Compound	Symmetry	Case	Method	Remark	Result
gaseous Fe(CO)3(NCMe)	-	name: (acetonitrile)tricarbonyliron	B2GP-PLYP-D3(BJ)//ωB97X-D3(BJ)	not checked against measurements; spin-contaminated; a ground state's spin is unsure	adiabatic ionization potential 6.12 eV
gadolinium-doped AlN, hexagonal BN-like polymorph with planarity enforced, 16.7% cation-site doping	-	clamped to the wurtzite phase's (0001) plane at 0% biaxial strain, one quasi-random Al40Gd8N48 cell	HSE06 on r2SCAN+rVV10 geometries	not checked against measurements	ΔE vs. wurtzite film 425.0 meV per formula unit
F-for-O substitution at the (010)-plane 180° ferroelectric domain wall in o-phase (Pca2_1) HfO₂	-	with the tetragonal pattern reversed and the polar layers in register, which is locally Pbca, charge +1, defect at (0.25, 0.25, 0.25) of the non-polar parent's cell, 4-fold O site, one defect per 53 Å² of wall, wall moving with oxygen crossing the cation plane	HSE06 on r2SCAN+rVV10 geometries	not checked against measurements; uncorrected for its images' field, which can attract the wall	energy barrier for the DW to step through the point defect, easy direction of motion 1.024 eV; harder-direction activation barrier for a domain-wall step across the defect 1.063 eV; maximum cumulative energy rise as the domain wall passes the defect, easier direction 1.080 eV; overall activation energy for the domain wall to cross the defect, harder direction 1.080 eV
CH₂C(C)CH + O → CHC(C)CH + OH reaction with all species adsorbed on Mo(111)	-	-	harmonic transition-state theory on RPBE//rev-vdW-DF2	-	log10 k_fwd (s⁻¹ per site, unit coverages) at 200 °C 0.2; log10 k_fwd (s⁻¹ per site, unit coverages) at 300 °C 2.5; log10 k_fwd (s⁻¹ per site, unit coverages) at 400 °C 4.1; log10 of the site-normalized backward rate constant in s⁻¹ at unit coverages, 300 °C 4.4
amorphous Al₂O₃ film surface with an areal OH density of 7.2/nm²	-	MoCl5 adsorbed on a full inhibitor layer of HCOOH (bound by HCOOH + OH* → CHO2* + H2O; 4.5 per nm²), less one molecule per cell,, 1.11 nm² cell	transition-state theory on rev-vdW-DF2//r2SCAN+rVV10	not checked against measurements; one patch of a glass that a learned potential made; the slab has a lower form; with estimated vibrations	Arrhenius activation energy of molecular desorption at 400 °C 1.30 eV; base-10 logarithm of the rate constant for desorption of the intact molecule in s⁻¹ at 250 °C 4.9; base-10 logarithm of the rate constant for desorption of the intact molecule in s⁻¹ at 400 °C 7.8; base-10 logarithm of the rate constant for desorption of the intact molecule in s⁻¹ at 550 °C 9.5
the aqueous cleavage of the In-O bond of In(OH)2(H2O)-OSn(OH)3 (a cluster model of an oxide of In, Ga, Zn or Sn, such as IGZO or ITO) by HCl	-	3 further explicit waters, etchant at 1 mol/L, its parts already together, a path on which the metal first binds the new group	ωB97M-V/C-PCM//B3LYP-D4	this method missed its lab check; the metal has fewer neighbors than in many solids, so may react far more easily than its film; the metal may hold too few waters; ωB97M-V's barriers on metals are below measured ones; forms with a further bridge, which can be much lower, were left out	Gibbs energy of activation at 25 °C taken as the largest increase from the reactants or any preceding minimum 62.7 kJ/mol; common logarithm of the transition-state theory (TST) rate per bond per second with 1 molar pre-associated etchant at 25 °C 1.8
α-cristobalite SiO2(101) with 4.9 F per nm²	-	reaction Si* + F* + NH3(g) → Si(NH2)* + HF(g) at a top Si atom (originally bonded to 3 O and 1 F), 1.63 nm² cell	rev-vdW-DF2//r2SCAN+rVV10	not checked against measurements	reaction energy for uptake of the ligand 0.70 eV
gas-phase dissociative ionization e⁻ + LaCl2(NEtMe) → LaCl(NEtMe) + Cl⁺ + 2 e⁻	-	-	r2SCAN-D4//ωB97X-D3(BJ)	not checked against measurements	0 K thermochemical limit for the reaction 18.39 eV
gaseous InMe(SH)	-	name: methyl(sulfanyl)indium	binary-encounter-Bethe (BEB) theory on Hartree-Fock orbitals with an ωB97M-V threshold	not checked against measurements	σ_ion (total, electron impact, 50 eV) 11.2 Å²; σ_ion (total, electron impact, 70 eV) 11.4 Å²; σ_ion (total, electron impact, 100 eV) 10.9 Å²; σ_ion (total, electron impact, 200 eV) 8.50 Å²; σ_ion (total, electron impact, 500 eV) 5.01 Å²; σ_ion (total, electron impact, 1000 eV) 3.06 Å²
Si₄₄N₆₂H₂₆ model of a-SiN:H with 20% hydrogen content	-	reaction Si-H + NH3 → Si-NH2 + H2 of one molecule with one Si-H bond, at one 1.48 Å bond picked as typical, with the attacked Si bonded to H at 1.48, N at 1.73, N at 1.74 and N at 1.81 Å, and the leaving H to 1 Si, before the molecule comes	r2SCAN+rVV10	the glass is a bond-switching model	net atomic charge on the attacked Si (Bader) 2.97 e; net atomic charge of the leaving H from Bader analysis -0.68 e
Si	-	substitutional Hf impurity, neutral, Hf relaxed off the site, 1e20 defects/cm³	HSE06 (partly with r2SCAN force constants) + T-matrix and Boltzmann transport	the same calculation in r2SCAN missed its lab check; from a small supercell, whose images affect the defect strongly	⟨τph-def⁻¹⟩ at 1 THz 2.5 ns⁻¹; ⟨τph-def⁻¹⟩ at 1.5 THz 190 ns⁻¹; ⟨τph-def⁻¹⟩ at 2 THz 180 ns⁻¹; ⟨τph-def⁻¹⟩ at 3 THz 150 ns⁻¹; ⟨τph-def⁻¹⟩ at 4 THz 200 ns⁻¹; ⟨τph-def⁻¹⟩ at 6 THz 150 ns⁻¹
amorphous InGaZnO₄ generated with a cooling rate of 3 K/ps	-	O atom (neighbours Ga at 1.87 Å (which has 4 O), Zn at 2.09 Å (4 O), In at 2.15 Å (5 O), In at 2.27 Å (6 O); 2.25 Å from the defect) at an O vacancy (charge +2; the missing O was bonded to 2 In, 1 Ga and 1 Zn; nearest metals In at 2.0 Å, Zn at 2.1 Å, Ga at 2.3 Å, In at 2.8 Å and In at 2.8 Å)	HSE06 on r2SCAN geometries	such values missed their lab check; a learned potential made the glass; includes a lasting rearrangement of the glass	¹⁷O NMR quadrupolar coupling parameter C_Q 3.27 MHz; asymmetry ηQ of the quadrupole coupling tensor 0.65
amorphous Si₃N₄ with 4.3×10¹⁴ cm⁻² NH₂ and 4.3×10¹⁴ cm⁻² NH	-	reaction N-H* + Ru(dmpd)2 → N-Ru(dmpd)* + Hdmpd (Ru(dmpd)2 = bis(2,4-dimethylpentadienyl)ruthenium) at a full inhibitor layer of acetylacetone (enol) (bound by Hacac + NH2* → C5H7O2* + NH3; 3.4 per nm²), 1.16 nm² cell, gas at 10 Pa	transition-state theory on HSE06-D3(BJ)//r2SCAN+rVV10	not checked against measurements; from a constrained structure, not a true saddle; its edge-sharing tetrahedra may be unusually reactive; one patch of a glass that a learned potential made; the slab has a lower form; with estimated vibrations	log10(k/s⁻¹) from the adsorbed state at 250 °C -83.6
zinc-blende GaAs	F-43m	Sb on Ga's site, charge +2, no free-carrier scattering, 1e20 defects/cm³	HSE06 (partly with r2SCAN force constants) + T-matrix and Boltzmann transport	the same calculation in r2SCAN missed its lab check on dopants that give free carriers; the defect's scattering is probably a little low; the change in the bonds probably reaches beyond the atoms calculated; from a small supercell, whose images affect the defect strongly	average rate of phonon scattering by defects at 0.5 THz from bond-stiffness changes alone 0.0045 ns⁻¹; average rate of phonon scattering by defects at 1 THz from bond-stiffness changes alone 0.087 ns⁻¹; average rate of phonon scattering by defects at 1.5 THz from bond-stiffness changes alone 0.57 ns⁻¹; average rate of phonon scattering by defects at 2 THz from bond-stiffness changes alone 7.5 ns⁻¹; average rate of phonon scattering by defects at 3 THz from bond-stiffness changes alone 16 ns⁻¹; average rate of phonon scattering by defects at 4 THz from bond-stiffness changes alone 2.5 ns⁻¹
β-ZrF4(100)	-	reaction ZrH2* + F* + H2(g) → ZrH3* + HF(g) at a top Zr atom (originally bonded to 6 F), 1.54 nm² cell	ωB97M-V//r2SCAN+rVV10	not checked against measurements	reaction energy for uptake of the ligand 2.29 eV
N_i at the C54-TiSi₂(001)/TiN(111) CSL interface (Ti-terminated TiN)	-	one solute atom per 1.38 nm², matched at 7:19 surface cells, rotated by 4.2°, TiN strained by -3.1% and -3.6%, with a the shortest axis and c the longest	PBEsol	not checked against measurements; an idealized interface, with no sites tried inside the TiN; the host has moments that may be an artifact; the interface was relaxed in a higher electronic state	minimum segregation energy over all sites, referenced to an interstitial site in bulk TiSi₂ (negative = attractive) -2.41 eV